{"compound": "MgGeO₃", "space_group": "C2/m", "system": "+3% biaxial strain in the (001) plane, other dimensions held", "method": "PBEsol", "average nearest-neighbor distance [Å]": 1.877, "smallest first-neighbour distance of germanium [Å]": 1.757, "maximum first-shell Ge–neighbour separation r_max [Å]": 1.757}
{"compound": "LiTl2InF6", "space_group": "Fm-3m", "system": "+2% uniaxial strain along [001], other dimensions held", "method": "PBE", "average nearest-neighbor distance [Å]": 2.309, "smallest first-neighbour distance of indium [Å]": 2.122, "maximum first-shell In–neighbour separation r_max [Å]": 2.123}
{"compound": "CoNi₃SiGe₃", "space_group": "Pm", "system": "+4.5% shear strain between [100] and [010]", "method": "PBEsol", "average nearest-neighbor distance [Å]": 2.293, "smallest first-neighbour distance of cobalt [Å]": 2.286, "maximum first-shell Co–neighbour separation r_max [Å]": 2.794}
{"compound": "Sn₂AsI", "space_group": "Pmc2₁", "system": "-2.4% uniaxial strain along [001], other dimensions held", "method": "rev-vdW-DF2", "average nearest-neighbor distance [Å]": 2.821, "smallest first-neighbour distance of arsenic [Å]": 2.651, "maximum first-shell As–neighbour separation r_max [Å]": 2.788}
{"compound": "intermetallic Au₂AgIn", "space_group": "P6̄m2", "method": "PBEsol", "remark": "doubtful", "average nearest-neighbor distance [Å]": 2.740, "unit-cell edge length a [Å]": 4.241, "cell length c [Å]": 5.411}
{"compound": "indium sulfide (InS)", "system": "atomically thin sheet, -1.2% uniaxial strain along a shortest lattice vector", "method": "PBEsol", "average nearest-neighbor distance [Å]": 2.512, "thickness between the outermost atoms [Å]": 5.171, "smallest first-neighbour distance of sulfur [Å]": 2.512, "maximum first-shell S–neighbour separation r_max [Å]": 2.517, "in-plane lateral strain [%]": 0.386}
{"compound": "lanthanum lutetium tantalum oxide (LaLuTa₂O₈)", "space_group": "P2", "system": "on the lattice of YLuTa2O8", "method": "PBE", "average nearest-neighbor distance [Å]": 1.983, "⟨d_NN⟩ (La site, 8-fold coordination) [Å]": 2.443}
{"compound": "AgNO₃", "space_group": "R3̄c", "system": "on the lattice of NaNO3", "method": "PBEsol", "average nearest-neighbor distance [Å]": 1.492, "⟨d_NN⟩ (Ag site, 6-fold coordination) [Å]": 2.391}
{"compound": "sodium barium nitride (NaBa₃N)", "space_group": "P6₃/mmc", "system": "-3% biaxial strain in the (10-10) plane, other dimensions held", "method": "PBEsol", "average nearest-neighbor distance [Å]": 2.952, "smallest first-neighbour distance of barium [Å]": 2.671, "maximum first-shell Ba–neighbour separation r_max [Å]": 2.681}
{"compound": "zinc indium germanide (ZnInGe)", "space_group": "F4̄3m", "system": "on the lattice of LiInGe", "method": "PBEsol", "average nearest-neighbor distance [Å]": 2.723, "⟨d_NN⟩ (Zn site, 4-fold coordination) [Å]": 2.723}
{"compound": "ordered GaTe₀.₅Se₀.₅", "space_group": "P6̄m2", "system": "-2.4% uniaxial strain along [11-20], other dimensions held", "method": "PBE+D3(BJ)", "average nearest-neighbor distance [Å]": 2.505, "smallest first-neighbour distance of gallium [Å]": 2.432, "maximum first-shell Ga–neighbour separation r_max [Å]": 2.633}
{"compound": "cobalt aluminum germanide (Co₄AlGe)", "space_group": "P6̄m2", "system": "on the lattice of Co4InGe", "method": "PBE", "average nearest-neighbor distance [Å]": 2.441, "⟨d_NN⟩ (Al site, 11-fold coordination) [Å]": 2.608}
{"compound": "ZnGePAs", "space_group": "R3m", "system": "+2% biaxial strain in the (0001) plane, other dimensions held", "method": "PBE", "average nearest-neighbor distance [Å]": 2.435, "smallest first-neighbour distance of arsenic [Å]": 2.429, "maximum first-shell As–neighbour separation r_max [Å]": 2.436}
{"compound": "zirconium carbide (ZrC)", "space_group": "Fm3̄m", "system": "on the lattice of TaC", "method": "PBEsol", "average nearest-neighbor distance [Å]": 2.222, "⟨d_NN⟩ (Zr site, 6-fold coordination) [Å]": 2.222}
{"compound": "intermetallic RhFe", "space_group": "Pm3̄m", "system": "on the lattice of CoFe", "method": "PBEsol", "average nearest-neighbor distance [Å]": 2.423, "⟨d_NN⟩ (Rh site, 8-fold coordination) [Å]": 2.423}
{"compound": "niobium zirconium nitride (NbZrN₂)", "space_group": "P4/mmm", "system": "on the lattice of HfZrN2", "method": "PBEsol", "average nearest-neighbor distance [Å]": 2.263, "⟨d_NN⟩ (Nb site, 6-fold coordination) [Å]": 2.264}